{"compound": "α-Cs2MoO4", "method": "r2SCAN+U+rVV10", "area-averaged γ of the equilibrium crystal shape (ECS) [J/m2]": 0.33, "surface area fraction of the dominant form on the equilibrium crystal shape [%]": 27, "degree of flatness of the equilibrium particle shape": 1.1, "Wulff shape elongation": 1.03, "sphericity of the Wulff shape": 0.95, "5 nm particle formation energy [eV atom⁻¹]": -2.143}